At the r2SCAN+rVV10//rev-vdW-DF2 level, tetragonal ZnF$_2$ (remark: not checked against measurements) shows a Gibbs free energy of formation at 200 °C from solid Zn and F$_2$ gas at 1 bar (harmonic approximation) of -2.345 eV atom⁻¹, a Gibbs free energy of formation at 300 °C from solid Zn and F$_2$ gas at 1 bar (harmonic approximation) of -2.290 eV atom⁻¹ and a Gibbs free energy of formation at 400 °C from solid Zn and F$_2$ gas at 1 bar (harmonic approximation) of -2.235 eV atom⁻¹. According to rev-vdW-DF2, WOI$_3$ (space group Pnnm) (remark: not checked against measurements; open d shells are described poorly without a U) has a ΔG$_f$ at 200 °C (harmonic phonons) relative to solid W, O$_2$(g) at 1 bar and I2(g) at 1 bar of -0.611 eV atom⁻¹, a ΔG$_f$ at 300 °C (harmonic phonons) relative to solid W, O$_2$(g) at 1 bar and I2(g) at 1 bar of -0.546 eV atom⁻¹ and a ΔG$_f$ at 400 °C (harmonic phonons) relative to solid W, O$_2$(g) at 1 bar and I2(g) at 1 bar of -0.483 eV atom⁻¹. According to r2SCAN+rVV10//rev-vdW-DF2, Hf2Zn (space group I4/mmm) (remark: not checked against measurements) has a G$_f$ at 200 °C (harmonic phonon calculation) of -0.198 eV atom⁻¹, a G$_f$ at 300 °C (harmonic phonon calculation) of -0.196 eV atom⁻¹ and a G$_f$ at 400 °C (harmonic phonon calculation) of -0.194 eV atom⁻¹. According to RPBE//rev-vdW-DF2, MoO$_2$Br$_2$ (space group Cc) (remark: not checked against measurements; has imaginary modes) has a ΔG$_f$ at 200 °C (harmonic phonons) relative to solid Mo, O$_2$(g) at 1 bar and Br$_2$(g) at 1 bar of -0.899 eV atom⁻¹, a ΔG$_f$ at 300 °C (harmonic phonons) relative to solid Mo, O$_2$(g) at 1 bar and Br$_2$(g) at 1 bar of -0.834 eV atom⁻¹ and a ΔG$_f$ at 400 °C (harmonic phonons) relative to solid Mo, O$_2$(g) at 1 bar and Br$_2$(g) at 1 bar of -0.770 eV atom⁻¹. At the RPBE//rev-vdW-DF2 level, CdCl2-type NiCl$_2$ (space group R$\bar{3}$m) (remark: not checked against measurements; open d shells are described poorly without a U) shows a Gibbs free energy of formation at 200 °C from solid Ni and Cl$_2$ gas at 1 bar (harmonic approximation) of -0.316 eV atom⁻¹, a Gibbs free energy of formation at 300 °C from solid Ni and Cl$_2$ gas at 1 bar (harmonic approximation) of -0.264 eV atom⁻¹ and a Gibbs free energy of formation at 400 °C from solid Ni and Cl$_2$ gas at 1 bar (harmonic approximation) of -0.212 eV atom⁻¹. At the r2SCAN+rVV10//rev-vdW-DF2 level, TaCl$_4$ (space group C2/m) (remark: not checked against measurements) shows a Gibbs free energy of formation at 200 °C from solid Ta and Cl$_2$ gas at 1 bar (harmonic approximation) of -1.295 eV atom⁻¹, a Gibbs free energy of formation at 300 °C from solid Ta and Cl$_2$ gas at 1 bar (harmonic approximation) of -1.231 eV atom⁻¹ and a Gibbs free energy of formation at 400 °C from solid Ta and Cl$_2$ gas at 1 bar (harmonic approximation) of -1.168 eV atom⁻¹. According to rev-vdW-DF2, IrP$_2$ (space group P2$_1$/c) (remark: not checked against measurements) has a ΔG$_f$(200 °C) in the harmonic approximation, relative to solid Ir and black P of -0.700 eV atom⁻¹, a ΔG$_f$(300 °C) in the harmonic approximation, relative to solid Ir and black P of -0.693 eV atom⁻¹ and a ΔG$_f$(400 °C) in the harmonic approximation, relative to solid Ir and black P of -0.685 eV atom⁻¹. According to RPBE//rev-vdW-DF2, cubic VC (remark: not checked against measurements) has a G$_f$ at 200 °C (harmonic phonon calculation) of -0.419 eV atom⁻¹, a G$_f$ at 300 °C (harmonic phonon calculation) of -0.417 eV atom⁻¹ and a G$_f$ at 400 °C (harmonic phonon calculation) of -0.414 eV atom⁻¹. According to optB88-vdW//rev-vdW-DF2, Sc2C (space group P-3m1) (remark: not checked against measurements) has a G$_f$ at 200 °C (harmonic phonon calculation) of -0.520 eV atom⁻¹, a G$_f$ at 300 °C (harmonic phonon calculation) of -0.518 eV atom⁻¹ and a G$_f$ at 400 °C (harmonic phonon calculation) of -0.516 eV atom⁻¹. At the rev-vdW-DF2 level, Rh2Zn11 (space group I-43m) (remark: not checked against measurements) shows a G$_f$ at 200 °C (harmonic phonon calculation) of -0.225 eV atom⁻¹, a G$_f$ at 300 °C (harmonic phonon calculation) of -0.222 eV atom⁻¹ and a G$_f$ at 400 °C (harmonic phonon calculation) of -0.219 eV atom⁻¹. According to r2SCAN+rVV10//rev-vdW-DF2, zinc blende BP (space group F$\bar{4}$3m) (remark: not checked against measurements) has a ΔG$_f$(200 °C) in the harmonic approximation, relative to α-B and black P of -0.469 eV atom⁻¹, a ΔG$_f$(300 °C) in the harmonic approximation, relative to α-B and black P of -0.464 eV atom⁻¹ and a ΔG$_f$(400 °C) in the harmonic approximation, relative to α-B and black P of -0.458 eV atom⁻¹. According to r2SCAN+rVV10//rev-vdW-DF2, AlB2-type ScB$_2$ (remark: not checked against measurements; counts from a magnetic state of an element, which rev-vdW-DF2 finds nonmagnetic) has a G$_f$ at 200 °C (harmonic phonon calculation) of -0.918 eV atom⁻¹, a G$_f$ at 300 °C (harmonic phonon calculation) of -0.914 eV atom⁻¹ and a G$_f$ at 400 °C (harmonic phonon calculation) of -0.911 eV atom⁻¹. According to rev-vdW-DF2, D022 NbAl3 (space group I4/mmm) (remark: not checked against measurements) has a G$_f$ at 200 °C (harmonic phonon calculation) of -0.380 eV atom⁻¹, a G$_f$ at 300 °C (harmonic phonon calculation) of -0.372 eV atom⁻¹ and a G$_f$ at 400 °C (harmonic phonon calculation) of -0.365 eV atom⁻¹. At the rev-vdW-DF2 level, Rh$_5$Si$_3$ (space group Pbam) (remark: not checked against measurements) shows a G$_f$ at 200 °C (harmonic phonon calculation) of -0.731 eV atom⁻¹, a G$_f$ at 300 °C (harmonic phonon calculation) of -0.734 eV atom⁻¹ and a G$_f$ at 400 °C (harmonic phonon calculation) of -0.736 eV atom⁻¹. At the r2SCAN+rVV10//rev-vdW-DF2 level, C54 RuAl$_2$ (remark: not checked against measurements) shows a G$_f$ at 200 °C (harmonic phonon calculation) of -0.726 eV atom⁻¹, a G$_f$ at 300 °C (harmonic phonon calculation) of -0.720 eV atom⁻¹ and a G$_f$ at 400 °C (harmonic phonon calculation) of -0.714 eV atom⁻¹. At the r2SCAN+rVV10//rev-vdW-DF2 level, orthorhombic PtF$_6$ (remark: not checked against measurements; open d shells are described poorly without a U) shows a Gibbs free energy of formation at 200 °C from solid Pt and F$_2$ gas at 1 bar (harmonic approximation) of -0.918 eV atom⁻¹, a Gibbs free energy of formation at 300 °C from solid Pt and F$_2$ gas at 1 bar (harmonic approximation) of -0.855 eV atom⁻¹ and a Gibbs free energy of formation at 400 °C from solid Pt and F$_2$ gas at 1 bar (harmonic approximation) of -0.792 eV atom⁻¹.